DFT results

Cs4CdBi2 (R-3m)
functional: r2SCAN+rVV10
valence-band hole effective mass within the ab plane: 1.5 m0
m*h,∥c: 1.7 m0

Sr2ZnSbP (P21/m)
functional: r2SCAN+rVV10
hole eff. mass (b direction): 0.099 m0
hole effective mass at 8° from the c axis: 0.66 m0
hole effective mass at 8 degrees from the direction perpendicular to the bc plane: 0.99 m0

PtO2(O2) (C2/m)
functional: r2SCAN+rVV10
hole eff. mass (b direction): 2.8 m0
hole effective mass along a: 2.9 m0

CrSi4O10 (P-1)
functional: r2SCAN+U
hole effective mass at 14° from [111]: 20 m0
hole effective mass at 5° from [1−11]: 50 m0

Ag2ZrF7 (C2/c)
functional: DFT (r2SCAN)
hole effective mass at 2° from the a axis: 4.3 m0
hole eff. mass (b direction): 8.0 m0
valence-band hole effective mass at an angle of 2° to the reciprocal axis c*: 23 m0

Cs2RbOsO4 (C2)
functional: DFT (r2SCAN)
hole effective mass at 12° from the a axis: 12 m0
hole eff. mass (b direction): 23 m0
valence-band hole effective mass at an angle of 12° to the reciprocal axis c*: 36 m0

Ga6GeTe10 (C2)
functional: r2SCAN+rVV10
hole eff. mass (b direction): 0.64 m0
hole effective mass at 7° from the c axis: 0.84 m0
hole effective mass at 7 degrees from the direction perpendicular to the bc plane: 2.5 m0

Cs3Br2F (Cmcm)
functional: r2SCAN+rVV10
m*h,∥c: 0.72 m0
hole effective mass along a: 22 m0

C8H9BrO2 (Pnma)
functional: r2SCAN+rVV10
m*h,∥c: 1.8 m0
hole effective mass along a: 2.7 m0
hole eff. mass (b direction): 7.9 m0

Cu3Ta7O19 (P63/m)
functional: DFT (r2SCAN)
valence-band hole effective mass within the ab plane: 3.1 m0
m*h,∥c: 8.1 m0

RbNaCdCl4 (P21/m)
functional: r2SCAN+rVV10
hole eff. mass (b direction): 0.55 m0
hole effective mass at 10° from [101]: 41 m0

double perovskite Ca2InOsO6
functional: DFT (r2SCAN)
hole effective mass mh* normal to the (001) plane: 2.0 m0
hole eff. mass (b direction): 2.7 m0
hole effective mass along a: 3.4 m0

BaYCuCoO5 (P4/nmm)
functional: r2SCAN+U
valence-band hole effective mass within the ab plane: 0.61 m0

AgHg2AlS4 (I-42m)
functional: DFT (r2SCAN)
valence-band hole effective mass within the ab plane: 1.5 m0
m*h,∥c: 2.8 m0

Mn5Fe(PO4)6 (P1)
functional: r2SCAN+U
valence-band hole effective mass at an angle of 12° to the reciprocal axis c*: 2.0 m0
hole effective mass at 12° from [111]: 5.9 m0
hole effective mass at 10° from [1−10]: 22 m0

BaFe2(PO4)2 (P1)
functional: r2SCAN+U
hole effective mass along a: 5.1 m0